{"compound": "Mg5ZnO6", "space_group": "C2/m", "system": "(10-1) surface, atoms: as cut", "method": "G₀W₀@r2SCAN, with the vacuum from r2SCAN", "IP (G0W0) [eV]": 6.49, "G0W0 electron affinity [eV]": -0.28}
{"compound": "cubic BaZrO3", "system": "(1 0 0) surface plane", "method": "band alignment in G0W0 (on r2SCAN's bands)", "remark": "from the mean of two faces 1.6 eV apart", "IP (G0W0) [eV]": 5.87, "depth of the G0W0 conduction band minimum below the vacuum level at the most stable surface [eV]": 0.69}
{"compound": "rhombohedral RbSbF6", "space_group": "R-3", "system": "(11-20) surface plane", "method": "band alignment in G0W0 (on r2SCAN's bands)", "IP (G0W0) [eV]": 13.13, "depth of the G0W0 conduction band minimum below the vacuum level at the most stable surface [eV]": 2.66}
{"compound": "orthorhombic ordered SnTe0.25S0.75", "space_group": "Pmn2_1", "system": "(1 1 0) surface plane", "method": "band alignment in G0W0 (on r2SCAN's bands)", "IP (G0W0) [eV]": 4.82, "depth of the G0W0 conduction band minimum below the vacuum level at the most stable surface [eV]": 3.98}
{"compound": "Cs2Ag2ZrTe4", "space_group": "C222", "system": "(010) surface", "method": "band alignment in G0W0 (on r2SCAN's bands)", "IP (G0W0) [eV]": 3.25, "G0W0 electron affinity [eV]": 0.84}
{"compound": "tetragonal Ca2SbH", "space_group": "P4/nmm", "system": "(0 0 1) surface plane", "method": "band alignment in G0W0 (on r2SCAN's bands)", "IP (G0W0) [eV]": 3.92, "G0W0 electron affinity [eV]": 2.40, "hole barrier height Φh from InP (G0W0, most stable facet) [eV]": -2.06, "limiting band-offset barrier for carriers from InP (G₀W₀) [eV]": -2.06, "ΔEc relative to InP (G0W0, most stable surface) [eV]": 2.13}
{"compound": "β-HfMo2O8", "space_group": "C2/c", "system": "(0 0 1) surface plane", "method": "band alignment in G0W0 (on r2SCAN's bands)", "remark": "about 1.5 eV more on a face of like energy", "IP (G0W0) [eV]": 9.36, "depth of the G0W0 conduction band minimum below the vacuum level at the most stable surface [eV]": 4.54}
{"compound": "tetragonal BeGeAs2", "space_group": "I-42d", "system": "(1 1 0) surface plane", "method": "band alignment in G0W0 (on r2SCAN's bands)", "IP (G0W0) [eV]": 5.86, "depth of the G0W0 conduction band minimum below the vacuum level at the most stable surface [eV]": 4.41}
{"compound": "CsSbCl4", "space_group": "P2/c", "system": "(010) surface", "method": "band alignment in G0W0 (on r2SCAN's bands)", "IP (G0W0) [eV]": 8.03, "depth of the G0W0 conduction band minimum below the vacuum level at the most stable surface [eV]": 2.53}
{"compound": "orthorhombic MgSnAsP", "space_group": "I2_12_12_1", "system": "(1 1 0) surface plane", "method": "band alignment in G0W0 (on r2SCAN's bands)", "remark": "about 0.3 eV less on a face of like energy", "IP (G0W0) [eV]": 6.13, "depth of the G0W0 conduction band minimum below the vacuum level at the most stable surface [eV]": 4.24}
{"compound": "trigonal Ta3TeI3Br4", "space_group": "P3m1", "system": "(0001) surface plane", "method": "band alignment in G0W0 (on r2SCAN's bands)", "remark": "from the mean of two unlike faces", "IP (G0W0) [eV]": 5.70, "depth of the G0W0 conduction band minimum below the vacuum level at the most stable surface [eV]": 4.25}
{"compound": "MgTe", "space_group": "F-43m", "system": "(110) surface", "method": "band alignment in G0W0 (on r2SCAN's bands)", "IP (G0W0) [eV]": 7.25, "G0W0 electron affinity [eV]": 3.08, "Ev(rutile TiO2) − Ev at the G0W0 level [eV]": -0.93, "minimum band offset relative to rutile TiO2 (G0W0) [eV]": -0.93, "G₀W₀ CBM of the lowest-energy facet referenced to the CBM of rutile TiO2 [eV]": 1.70}
{"compound": "MgBe2Se3", "space_group": "Cc", "system": "(33-1) surface", "method": "band alignment in G0W0 (on r2SCAN's bands)", "IP (G0W0) [eV]": 7.39, "G0W0 electron affinity [eV]": 3.00, "G0W0 driving force for photocatalytic hydrogen evolution at pH 7 [eV]": 1.03, "OER overpotential χ(O₂) supplied by the G₀W₀ valence band edge at pH 7 [eV]": 2.13, "limiting driving force for water splitting at pH 7 on the most stable surface (G0W0) [eV]": 1.03}
{"compound": "orthorhombic K2AuBi", "space_group": "Cmcm", "system": "(1 0 0) surface plane", "method": "band alignment in G0W0 (on r2SCAN's bands)", "IP (G0W0) [eV]": 2.69, "G0W0 electron affinity [eV]": 0.90, "hole barrier height Φh from GaAs (G0W0, most stable facet) [eV]": -3.04, "limiting band-offset barrier for carriers from GaAs (G₀W₀) [eV]": -3.04, "ΔEc relative to GaAs (G0W0, most stable surface) [eV]": 3.26}
{"compound": "monoclinic Sc2Ti3O9", "space_group": "C2/m", "system": "(0 0 1) surface plane", "method": "band alignment in G0W0 (on r2SCAN's bands)", "remark": "a learned potential puts a cut that couldn't be used 0.42 J/m² lower; the crystal distorts in a learned potential", "IP (G0W0) [eV]": 8.16, "G0W0 electron affinity [eV]": 4.99, "Ev(rutile TiO2) − Ev at the G0W0 level [eV]": -0.01, "minimum band offset relative to rutile TiO2 (G0W0) [eV]": -0.20, "G₀W₀ CBM of the lowest-energy facet referenced to the CBM of rutile TiO2 [eV]": -0.20}
{"compound": "chalcopyrite LiGaTe2", "space_group": "I-42d", "system": "(110) surface, atoms: as cut", "method": "band alignment in G0W0 (on r2SCAN's bands)", "IP (G0W0) [eV]": 6.19, "G0W0 electron affinity [eV]": 3.24}